B3LYP-D4/C-PCM run on the intermediate in the aqueous cleavage of the Si-H bond of Si(OH)-H on an edge of a ten-atom cage cut from silicon and capped with H, as on a (100) face (a cluster model of silicon) by HF2⁻, 3 further explicit waters, etchant at 1 mol/L, associative path; at this point: adduct finished: Si–H distance to the leaving group = 1.483 Å, Si–F bond distance (new bond) = 1.820 Å, angle between the newly formed bond and the leaving-group bond = 87 degrees
RPBE on r2SCAN+rVV10 geometries run on one Ru atom on free-standing monolayer h-BN with a four-atom hole (one N and its three neighbours) whose 6 rim atoms are replaced by O (remark: the same calculation in r2SCAN+rVV10 missed its lab check; the top is a crossing of two electronic states) finished: relative energy of the permeation transition state (reference: isolated atom) = 0.87 eV, energy at the through-sheet saddle point with respect to an adatom on the defect-free sheet = 1.22 eV
ωB97M-V without VV10//ωB97X-D3(BJ) run on gaseous Hf(EtCp)(NMe2)2, name: bis(dimethylamido)(ethylcyclopentadienyl)hafnium finished: molecular dipole moment = 0.57 D
PBEsol on rescaled r2SCAN geometries run on IrAl intermetallic in Pm-3m, #221, isolated 0.64 nm thick (110) slab, 3-atomic-layer slab, ordered Cl adsorption on the top side at a coverage of 7.9 × 10¹⁴ atoms/cm², conduction along [001] at 300 K (remark: not checked against measurements; the adsorbed atoms are so close that they probably repel and overlap) finished: ballistic Landauer conductance per width = 7.12 G₀/nm, Sharvin conductance per unit area = 0.869 ×10¹⁵ S/m², ballistic conductance per unit area relative to bulk = 2.54, conductivity relative to bulk at the same constant relaxation time = 2.18, ballistic conductance normalized to the clean-film value in the same crystallographic direction = 0.804
r2SCAN+rVV10 run on amorphous Al2O3 with 7.2 OH groups/nm², C atom (in C12H33HfN4; bonded to 3 H and C; 3.8 Å above the adsorbate-free surface's top heavy atom; one of 3 alike) of reacted Hf(NEtMe)4 (turned into C12H33HfN4 (with H from the slab, on O)), coverage 0.45 × 10¹⁴ cm⁻² (remark: one small patch, and a learned potential made the glass; the surface is metastable, as it has a lower form; other products may be lower) finished: C-H bond distance = 1.09 Å, internuclear distance of the carbon-carbon bond = 1.52 Å
r2SCAN run on amorphous 3:1:2 indium-gallium-zinc oxide, In atom (neighbours O at 2.04, 2.07, 2.07, 2.19 and 2.39 Å; nearest metal Ga at 2.89 Å; 4.41 Å from the defect) at an O vacancy holding two H (charge +1; as two H on metals; the missing O was bonded to 2 In, 1 Ga and 1 Zn; nearest metals In at 2.1 Å, In at 2.1 Å, Ga at 2.3 Å, Zn at 2.8 Å and Ga at 3.3 Å) (remark: a learned potential made the glass; this form is never the stable one in HSE06) finished: local s spin magnetization inside the PAW sphere = 0.002 electrons, l = 1 projected spin population in the atom's PAW augmentation sphere = 0.004 electrons, d component of the site-projected spin magnetisation (PAW sphere) = 0.001 electrons
ωB97M-V//ωB97X-D3(BJ) run on fragmentation pathway [GeCl3(NiPr2)]⁺ → GeCl2(NiPr2) + [Cl]⁺ (gas phase) (remark: not checked against measurements) finished: ΔE of dissociation at 0 K = 8.69 eV
rev-vdW-DF2//r2SCAN+rVV10 run on clean Mo(110), reaction InMe3 → InMe2* + Me* (InMe3 = trimethylindium) at a full inhibitor layer of aniline (bound by aniline → C6H6N* + ½ H2; 2.6 per nm²), less one molecule per cell,, cell footprint 1.54 nm² (remark: not checked against measurements; other bonds change too) finished: reaction energy from the separated reactants to the adsorbed products = -3.17 eV
r2SCAN+rVV10 run on polar orthorhombic (Pca21) HfO2 with Gd on 6.25% of the cation sites, Si on 3.12% of the cation sites and compensating vacancies on 1.56% of the O sites, stress-free, one quasi-random Hf29Gd2SiO63 cell finished: average effective coordination number of O = 3.2, average bond length of O = 2.100 Å
ωB97M-V//ωB97X-D3(BJ) run on dissociative electron attachment to gas-phase RhH(CO) producing RhH⁻ and CO (remark: not checked against measurements) finished: thermochemical threshold E_th(0 K) = 1.02 eV
RPBE//rev-vdW-DF2 run on reaction Ti(CH3CH(CH3)O)4(NH)* → Ti(CH3CH(CH3)O)4* + NH* on N/Ti-terminated TiN(100) (remark: this method puts whole depositions too far uphill) finished: reaction energy at infinite separation of the adsorbed species = 0.64 eV
transition-state theory on rev-vdW-DF2//r2SCAN+rVV10 run on clean W(110), reaction SiH2(NEt2)2 → SiH(NEt2)2* + H* (SiH2(NEt2)2 = bis(diethylamino)silane), 1.13 nm² supercell, gas pressure 10 Pa (remark: this method missed its lab check on sticking probabilities; assumes that the H is carried off; crowded by its periodic images) finished: log10 of the net rate per site in s⁻¹ at 150 °C, for this reaction in the absence of competing ones = 4.3, log10 of the net rate per site in s⁻¹ at 250 °C, for this reaction in the absence of competing ones = 4.2, log10 of the net rate per site in s⁻¹ at 350 °C, for this reaction in the absence of competing ones = 4.2, log10 of the net rate per site in s⁻¹ at 450 °C, for this reaction in the absence of competing ones = 4.2
ωB97M-V//ωB97X-D3(BJ) run on Co(CO)2(PH3)⁺ + NO + 2e⁻ channel in electron ionization of gas-phase Co(CO)2(NO)(PH3) (remark: not checked against measurements; far from the other functionals; spin-contaminated) finished: thermochemical threshold E_th(0 K) = 7.86 eV
optB88-vdW//rev-vdW-DF2 run on HCO/Mo3Si(110) (Si-terminated) (remark: the same calculation in rev-vdW-DF2 missed its lab check) finished: formation energy (gas-phase references: CH4, H2O, H2) = 1.43 eV
transition-state theory on rev-vdW-DF2//r2SCAN+rVV10 run on Cu2O(100) with 5.6 bridging OH per nm² (a model of copper's native oxide), reaction O-[C3H9Si]* + HfCl4 → O-HfCl3* + [C3H9Si]Cl at a full inhibitor layer of (dimethylamino)trimethylsilane (bound by SiMe3(NMe2) + H* → SiC3H9* + C2H7N; 2.8 per nm²), less one molecule per cell,, 1.43 nm² cell, gas at 10 Pa (remark: not checked against measurements; with estimated vibrations) finished: lg(k/s⁻¹) for the reaction starting from the adsorbed state, 250 °C = -7.8
HSE06 on r2SCAN geometries run on diamond (Fd-3m) with N on 0.781% of the C sites (1.4×10²¹ cm⁻³), periodic array of neutral dopants, at the undoped r2SCAN lattice, site symmetry 3m, no spin-orbit coupling (remark: not checked against measurements) finished: net magnetisation per impurity atom = 1 μB, magnetic moment of the nitrogen atom = 0.17 μB, spin moment on the atoms adjacent to N = 0.41 μB
PBEsol run on rutile-type TiO2 with 1 Y and 1 Sb substituted on the Ti sublattice per 8-formula-unit cell, lowest-energy configuration found, zero stress, space group C2/m, axes of the ideal rutile cell with a ≤ b (remark: the same calculation in PBEsol on the r2SCAN+rVV10 structure missed its lab check) finished: clamped-ion permittivity ε_∞,a = 5.85, ε^∞_bb = 5.85, cc component of the high-frequency dielectric tensor ε_∞ = 6.68
harmonic transition-state theory on RPBE//rev-vdW-DF2 run on reaction Ti(CH3CH(CH2)O)(CH3CH(CH3)O)* → Ti(CH3CH(CH3)O)* + CH3CH(CH2)O* on Si/Ti-terminated C54-TiSi2(131) (axes a < b < c) (remark: the barrier may be too low, as DFT didn't follow the whole path) finished: log10(k_1/s⁻¹), forward step, T = 200 °C = -4.6, log10(k_1/s⁻¹), forward step, T = 300 °C = -1.5, log10(k_1/s⁻¹), forward step, T = 400 °C = 0.6, log10 of the reverse rate coefficient in s⁻¹ per surface site at 300 °C, for unit coverages of the reacting species = 5.7
HSE06 on r2SCAN+rVV10 geometries run on Mg-doped polar orthorhombic ZrO2 (Pca2₁) with Mg on 3.12% of cation sites and charge-compensating vacancies on 1.56% of O sites, (111) thin film, in-plane biaxial strain +3%, one Zr31MgO63 quasirandom supercell, homogeneous ferroelectric switching along the polar/spacer layer-exchange path (remark: the polar phase is strongly distorted) finished: calculated bandgap (at the transition state) = 5.33 eV
r2SCAN+rVV10 run on monolayer MoS2, with one top S in 16 missing, etch step HBr(g) → Br (on 1 Mo) + H (on 2 Mo) (HBr splitting its H-Br bond, starting over Mo and S), simulation cell with a 1.40 nm² cross-section parallel to the surface (remark: not checked against measurements) finished: binding energy of the reactant on the surface before reaction (negative if bound) = -0.27 eV, reaction energy from the separated reactants to the product = -0.20 eV
PBEsol on HSE06 geometries run on HfO2 in Pca21, Al on Hf's site, charge 0, spin 1/2, about C1 symmetry, nucleus: Al with 6 O at 1.91 to 2.01 Å, part of the defect, 1.97 Å from the atom with the most spin (remark: a lower, rearranged state exists; the electron may be partly the host's own) finished: ²⁷Al C_Q = 3.19 MHz, Voronoi atomic spin population ρ = -0.007 electrons
rev-vdW-DF2//r2SCAN+rVV10 run on amorphous TiO2 with 4.1 OH/nm², reaction [C5H5N]H* + Hf(NMe2)4 → [C5H5N]Hf(NMe2)3* + HNMe2 (Hf(NMe2)4 = tetrakis(dimethylamido)hafnium) at a full inhibitor layer of pyridine (bound by pyridine + H* → C5H6N*; 1.4 per nm²), cell footprint 1.46 nm² (remark: not checked against measurements; a lower path may exist; one patch of a glass that a learned potential made; the reference layer relaxed to a lower form; the top may be a constrained point on the way into the layer) finished: saddle-point energy relative to the isolated reactants = -0.47 eV
PBEsol ΔSCF on r2SCAN+rVV10 geometries run on amorphous SiO2 with 4.1 OH groups/nm², C atom (in C4H12N2Zr; bonded to 3 H and N; one of 4 alike) of the adsorbed product of the step O-H* + O-Zr(NMe2)3* → (O)2Zr(NMe2)2* + HNMe2 (earlier: Zr(NMe2)4 binds at O-H and loses NMe2 as HNMe2), coverage 0.69 × 10¹⁴ cm⁻² (remark: not checked against measurements; one small patch, and a learned potential made the glass; the surface is metastable, as it has a lower form; the product may have lower forms) finished: ΔBE(C 1s) relative to C bound to 3 H and N in Zr(NMe2)4(g) = 0.17 eV
HSE06 run on polar orthorhombic (Pca21) HfO2 with uncompensated vacancies on 1.56% of the O sites, stress-free, Hf32O63 cell, single domain, axis 1 the long one and 3 along the polarization as counted from fluorite (remark: not checked against measurements) finished: e33 = -1.39 C m⁻², e31 = -1.75 C m⁻², e32 = -1.38 C m⁻², e15 = -0.28 C m⁻², e24 = 0.54 C m⁻²